First-principles data

[r2SCAN+U+rVV10] Cu3O2(BO3) (P21/c), (100) surface (remark: may be polar): γ_surf = 0.95 J/m²
[r²SCAN] PbMg2O4 (Fd-3m, no. 227), (210) surface plane (remark: may be polar): γ_surf = 1.70 J/m²
[r²SCAN] Ag2ZnSiTe4 (I-4), (110) surface: γ_surf = 0.42 J/m²
[r²SCAN] AgReO3 (Pn-3, no. 201), (111) surface plane (remark: perhaps lowered by a distortion): γ_surf = 0.64 J/m²
[r²SCAN] NaSrScMoO6 (Pc, no. 7), (110) surface plane: γ_surf = 1.11 J/m²
[r²SCAN] MgSn3O7 (P-1), (011) surface: γ_surf = 1.22 J/m²
[r²SCAN] BaGe (P21/c), (001) surface: γ_surf = 0.49 J/m²
[r²SCAN] LaY5W4Sb2O24 (P2, no. 3), (21-1) surface plane: γ_surf = 0.71 J/m²
[r²SCAN] LaNiAl (P-62m, no. 189), (30-31) surface plane, NM calculation: γ_surf = 1.18 J/m²
[r²SCAN] PtAlSi (F-43m, no. 216), (331) surface plane: γ_surf = 1.48 J/m²
[r²SCAN] Zr5Al3C (P6_3/mcm, no. 193), (20-21) surface plane: γ_surf = 1.96 J/m²
[GGA-PBEsol] hexagonal ZrO (P-62m), (10-11) surface: γ_surf = 1.72 J/m²